r2SCAN meta-GGA predicts that Y₅Cu₄Ga in P4/mmm (ε = +2.4% along [001], all other strain components zero) has a density of states within about 0.2 eV of the Fermi level of 0.603 states/eV per atom and a uniaxial stress, positive in tension of 2.898 GPa.
HSE06 hybrid DFT gives NiAgSn₂ in P2₁/m (uniaxially strained by -4.5% along [010]) a density of states within about 0.2 eV of the Fermi level of 0.270 states/eV per atom, an energy relative to the unstrained cell of -0.307 meV/atom and a uniaxial stress, positive in tension of 0.359 GPa.
HSE06 hybrid DFT gives PdSi2 in Pnnm a density of states within about 0.2 eV of the Fermi level of 0.246 states/eV per atom.
r2SCAN+SOC gives Pd4AuCuSn2 in Pmmm (-4.5% biaxial strain in the (001) plane) a density of states within about 0.2 eV of the Fermi level of 0.468 states/eV per atom, an energy relative to the unstrained cell of 40.88 meV/atom and a mean in-plane stress, positive in tension of -9.847 GPa.
v2-sregTM gives D022 NbAl₃ (under biaxial strain of -2% in the (110) plane) a density of states within about 0.2 eV of the Fermi level of 0.154 states/eV per atom and a mean Fermi velocity of 2.869 10⁵ m/s.
r2SCAN+rVV10 predicts that V3Cr2 in I4/mmm has a density of states within about 0.2 eV of the Fermi level of 1.163 states/eV per atom.
DFT-LDA gives 6R-TaS₂ (under biaxial strain of -4.5% in the (0001) plane) a density of states within about 0.2 eV of the Fermi level of 0.538 states/eV per atom.
HSE06 hybrid DFT predicts that Au₃Cu₇ in C2/m has a density of states within about 0.2 eV of the Fermi level of 0.222 states/eV per atom.